[LAK + Boltzmann transport with a constant relaxation time] antiperovskite Sc3SnC, crystal structure from r2SCAN (remark: the same calculation in r2SCAN missed its lab check on Hall coefficients for a constant mean free path): ordinary Hall coefficient R_0 in the weak-field limit at 295 K (negative for electron-like carriers) = -3.84 ×10⁻¹⁰ m³/C
[RPBE//rev-vdW-DF2] MoO2Cl2 adsorbed on Si-terminated tetragonal MoSi2(112) precovered with 12.1 O per nm², 1.24 nm² cell (remark: the same calculation in rev-vdW-DF2 missed its lab check on clean surfaces; the surface itself rearranges; an adsorbed state may be short-lived; it may split as it lands; the layer has a lower arrangement that the search missed; may include a further rebuilding of the surface): adsorption energy E_ads (negative = bound) = -0.40 eV
[r2SCAN+rVV10 on rev-vdW-DF2 geometries] clean Cu2O(111) surface, ordered monolayer of the phosphonic acid C11H25O3P (R-PO(OH)2 → RPO3H* + H*, R = undecyl, H* on a surface anion), 3.23 molecules/nm², 1 per cell (remark: not checked against measurements; a non-stoichiometric surface may be more stable; includes a rearrangement of the surface): reaction energy per molecule relative to the uncoated surface and gas-phase molecules (negative = favorable) = -3.12 eV
[optB88-vdW//rev-vdW-DF2] surface reaction AlH3Cl* → AlH2Cl* + H* on the Al-terminated γ-TiAl(110) surface (remark: the same calculation in rev-vdW-DF2 missed its lab check; a bond is so stretched that an adsorbate may be little more than its pieces): barrier height from the adsorbed reactant to the transition state = 0.18 eV
[HSE06-D3(BJ)//r2SCAN+rVV10] clean Ge(001)-2×1, reaction GeH4(g) → GeH3* + H* (dissociative adsorption; GeH3 goes to the Sn atom and H to the Ge atom) at the two atoms of one dimer (bare Ge and bare Sn), 2.56 nm² cell (remark: not checked against measurements): precursor-state adsorption energy before reaction (negative = bound) = -0.51 eV, energy of reaction from isolated reactants to product, at the best site identified = -1.47 eV
[scalar-relativistic r2SCAN] beryllium–xenon neutral-atom pair in isolation, ΔE = E_pair − ΣE_atom, lowest electronic state identified (remark: not checked against measurements): E_int at R = 0.9 Å = 85.27 eV, E_int at R = 1 Å = 60.06 eV, E_int at R = 1.1 Å = 42.76 eV, E_int at R = 1.2 Å = 30.42 eV, E_int at R = 1.3 Å = 21.56 eV, E_int at R = 1.4 Å = 15.31 eV
[r2SCAN+rVV10//rev-vdW-DF2] Al_ad on Ru(10-15) (remark: the same calculation in rev-vdW-DF2 missed its lab check): formation energy referenced to solid Al = -1.97 eV
[r2SCAN+rVV10] P21/c phase of ZrO2, ε_xx = ε_yy = -3% referred to the polar phase's (001) plane, this phase's own lowest-energy orientation (remark: not checked against measurements): relative energy with respect to the ferroelectric Pca2_1 film = -27.4 meV per formula unit
[scalar-relativistic r2SCAN] ruthenium–xenon neutral-atom pair in isolation, lab energies for Xe on stationary Ru, classical scattering off the repulsive wall of the lowest electronic state found (remark: not checked against measurements): nuclear stopping cross section at 230 eV = 620 eV Å², nuclear stopping cross section at 690 eV = 1200 eV Å², nuclear stopping cross section at 2299 eV = 2230 eV Å², nuclear stopping cross section at 6897 eV = 3640 eV Å²
[r2SCAN+rVV10] sp²-bonded a-BN, one Xe atom, at the bottleneck of one cell, in a ring of 8 B and 8 N atoms, centered 2.44 Å from the nearest atom of the unperturbed glass, shortest contact Xe–B 2.63 Å (remark: the glass is a bond-switching model): site-to-site jump distance across the barrier = 6.1 Å, max net atomic shift over the hop (glass atoms only) = 0.6 Å, diffusion barrier of that individual hop from its less stable site, with coarser settings = 1.68 eV, ΔE‡ for that one hop from the deeper to the shallower site (coarser settings) = 2.77 eV
[DLPNO-CCSD(T)/CBS//B3LYP-D4 plus ωB97M-V/SMD solvation] aqueous cleavage of the Si-H bond of Si(OSiH3)(SiH3)2-H (a cluster model of silicon's native oxide) by water, in neat water with 3 additional explicit waters, associative route (remark: this method missed its lab check): Gibbs free energy barrier at 25 °C (largest rise from the reactants or any preceding minimum) = 110.9 kJ mol⁻¹, per-bond log10 TST rate (rate in s⁻¹) in water alone at T = 25 °C = -6.6
[RPBE//rev-vdW-DF2] cyclo[C(CHCH)CHCHCHCH]* → cyclo[C(CHCH)CCHCHCH]* + H* on Rh(211): barrier height from the adsorbed reactant to the transition state = 0.95 eV